First-principles data

HSE06 on r2SCAN geometries predicts that an O vacancy (charge +1; the missing O was bonded to 2 Ga and 1 Zn; nearest metals Ga at 1.8 Å, Ga at 2.0 Å, Zn at 2.5 Å, Zn at 3.1 Å and In at 3.3 Å) in amorphous phase of InGaZnO4 (270 K/ps quench) (remark: not checked against measurements; a learned potential made the glass; this form is never the stable one in HSE06) has a standard deviation of the complete electron paramagnetic resonance line shape from hyperfine coupling to indium, gallium and hydrogen nuclei of 49.1 mT, a second-moment width √M_2 of the full In, Ga and H ESR hyperfine envelope omitting the nucleus with the largest share of M_2 of 34.0 mT and a fractional spin participation ratio in a supercell of approximately 170 atoms of 0.051. PBEsol ΔSCF on r2SCAN+rVV10 geometries predicts that a C atom (in C5H4; bonded to H and 2 C, and to Mo of the surface; one of 2 alike) of the adsorbed product of the step C5H5* → C5H4* + H* (earlier: Cp is adsorbed alone) on clean Mo(110) (surface coverage 0.89 nm⁻²) (remark: its lab check passed, but had no case like this; the product may have lower forms) has a C 1s binding energy (referenced to the Fermi level, calibrated to one measured line) of 284.72 eV. transition-state theory on optB88-vdW//r2SCAN+rVV10 gives the reaction O-H* + AlMe2(OiPr) → O-AlMe(OiPr)* + CH4 (AlMe2(OiPr) = isopropoxodimethylaluminium) at a full inhibitor layer of aniline (bound by aniline + OH* → C6H6N* + H2O; 4.5 per nm²) on amorphous Al2O3 with 7.2 OH per nm² (1.11 nm² cell, gas at 10 Pa) (remark: not checked against measurements; one patch of a glass that a learned potential made; the slab has a lower form; with estimated vibrations) an Arrhenius activation energy E_a with the adsorbed state as initial state, T = 250 °C of 1.33 eV, a log10[k(250 °C)/s⁻¹] for the adsorbed precursor state reacting of -4.5 and a decadic logarithm of the reaction probability per incident molecule at 250 °C of -16.4. optB88-vdW//rev-vdW-DF2 predicts that PtCl2(CO)(ads) → PtCl2(ads) + CO(ads) on PtSi(011) with Si termination, axes b < a < c (remark: the same calculation in rev-vdW-DF2 missed its lab check) has a forward barrier E_a,fwd, referenced to the adsorbed reactant of 1.18 eV.